Within PBEsol+DMFT, Ni<sub>5</sub>Zn [Cmmm] is found to have a maximum dynamically screened moment of a d shell in the paramagnetic state of 0.249 μ_B, a max. d-shell μ<sub>inst</sub> of 1.012 μ_B and a mass enhancement m*/m of 2.053.
AuPd<sub>3</sub>Ta<sub>4</sub> [Pm] was studied in MACE-MPA-0 (machine-learned potential), where its average volume per atom equals 16.9 Å³/atom.
Within r²SCAN, PdCaF<sub>5</sub> [Immm] is found to have a calculated E<sub>g</sub> of 0.00 eV.
Within GGA-PBEsol, Sr3Ga3Ge2TaO14 [P321] (+3% biaxial strain in the (0001) plane, other dimensions held) is found to have a mean in-plane stress (negative in compression) of 5.482 GPa.